Calculated properties

| Crystal | System | Theory | Remark | Minimum Hf(molecule)–C(inhibitor) distance [angstrom] | Shortest Cl–Ti distance between the molecule and the surface (Cl in the molecule, Ti in the surface) [angstrom] | Minimum Hf(molecule)–O(inhibitor) distance [angstrom] | Δz of the precursor's Hf from the undisturbed layer's top heavy atom, positive above it [angstrom] |
|---|---|---|---|---|---|---|---|
| bare C54-TiSi2(001) | HfCl4 adsorbed on a full inhibitor layer of trimethoxy(propyl)silane (bound by Si(nPr)(OMe)3 → SiC5H13O2* + CH3O*; 1.3 per nm²), 1.57 nm² cell | r²SCAN+rVV10 | the slab has a lower form | 2.83 | 2.58 | 2.11 | 0.7 |